First-principles data

Pb5Zr4TiO15 (Cm)
functional: HSE06
calculated band gap with spin-orbit coupling: 3.79 eV
density: 7.84 g/cm³
energy above competing phases: 41 meV/atom

Gd3Bi2O8 (Cm)
functional: HSE06
calculated least direct gap: 0.82 eV

HfPd4PtAu4 (Cmmm)
functional: r2SCAN
energy of formation: -0.45 eV per atom

NaBiS2 (Fd-3m), neutral Bi vacancy
functional: r2SCAN+rVV10
change of the net moment by a vacancy: 1 μB

Y6N5 (C2/m)
functional: r2SCAN+rVV10
volume: 16.1 Å³ per atom

SiB2N3 (P-6)
functional: r2SCAN
calculated band gap: 1.96 eV

Pt2ZrAl (P63/mmc), (10-10) surface
functional: r2SCAN
surface energy: 2.07 J/m²

rocksalt barium telluride
functional: G0W0 from r2SCAN
calculated band gap by G0W0: 3.03 eV

Zn3Ge5Re4O6N10 (R3m)
functional: r2SCAN
density: 8.74 g/cm³
energy above competing phases: -11 meV/atom
cohesive energy: 4.99 eV/atom

Bi2Se2S (R-3m)
functional: HSE06
calculated least direct gap: 0.87 eV
calculated band gap with spin-orbit coupling: 0.20 eV

Ca2FeNbO6 (P21/c)
functional: r2SCAN+U
bulk modulus: 175 GPa

Ac2Si2Se7 (P21/c)
functional: r2SCAN
net moment: 0.00 μB per atom

NaBe7Ge7PN16 (P1)
functional: r2SCANh
energy of formation: -0.69 eV per atom

Tl2WO4 (C2221)
functional: HSE06
calculated least direct gap: 4.09 eV

CaBe2As2 (P-3m1)
functional: r2SCAN+rVV10
Debye mean of the sound speeds: 4.10 km/s
highest sound speed in any direction: 6.66 km/s
lowest sound speed in any direction: 3.12 km/s
acoustic impedance of a polycrystal: 24.4 MRayl
least lattice thermal conductivity at 300 K by Cahill's model: 0.98 W/(m K)

Ca2Ir3Ge5 (C2/c)
functional: r2SCAN
volume: 18.1 Å³ per atom

Ca3CdO4 (P2/c)
functional: r2SCAN
net moment: 0.00 μB per atom

AlWO3(OH)3 (P63)
functional: r2SCAN+rVV10
energy of formation: -2.03 eV per atom

Na3Sr2Th3F18 (I-43m)
functional: r2SCAN
density: 5.63 g/cm³
energy above competing phases: 31 meV/atom
cohesive energy: 5.56 eV/atom

Mg3BeS4 (I-42m)
functional: HSE06
calculated least direct gap: 4.51 eV
density: 2.14 g/cm³
energy above competing phases: 57 meV/atom

LiOH·H2O (C2221)
functional: r2SCAN+rVV10
density: 1.59 g/cm³
energy above competing phases: 13 meV/atom
cohesive energy: 3.76 eV/atom
lab value: LiOH(H2O) (monoclinic, C2/m): density 1.51 g/cm³

Hf9Si8N16 (C2/m), (001) surface
functional: r2SCAN
adsorption energy of whole H2O in r2SCAN: -0.17 eV

KNbO3 (potassium niobium oxide) (R-3)
functional: r2SCAN
net moment: 0.00 μB per atom

Mg23Sb2Se15S8 (P1), (10-1) surface
functional: r2SCAN
remark: may be polar
surface energy: 0.72 J/m²

InBi (P4/nmm)
functional: rev-vdW-DF2
net moment: 0.00 μB per atom

AlZrTaO6 (P321)
functional: r2SCAN
density: 6.73 g/cm³
energy above competing phases: 35 meV/atom
cohesive energy: 7.16 eV/atom

Ca3SiO5 (tricalcium silicate) (P4/ncc)
functional: HSE06
calculated band gap: 5.71 eV

CaGdLuO4 (Imma)
functional: PBEsol, at the ground state's structure
estimated depth of Ce³⁺'s 5d level below the conduction band: 0.13 eV

InNbF8 (P1)
functional: r2SCAN+rVV10
calculated band gap: 4.75 eV

Ag4CdAl3 (P3m1)
functional: PBEsol
density: 7.74 g/cm³
energy above competing phases: 45 meV/atom
states at Fermi level: 0.21 per eV per atom

Rb2(NO2)Br (Pmc21)
functional: HSE06+D3
calculated least direct gap: 4.47 eV
calculated band gap with spin-orbit coupling: 4.41 eV
density: 3.57 g/cm³
energy above competing phases: 10 meV/atom

Ru4ZnGeSi3 (Cmcm)
functional: r2SCAN
density: 8.96 g/cm³
energy above competing phases: 88 meV/atom
cohesive energy: 5.39 eV/atom
states at Fermi level: 0.21 per eV per atom